1. strontium hafnium rhodium oxide Sr₂HfRhO₆ (Fm3̄m), at 10 GPa: LAK theoretical band-gap energy 0.00 eV
2. CdZn₇S₇Se (P3m1): optB88-vdW theoretical band-gap energy 0.73 eV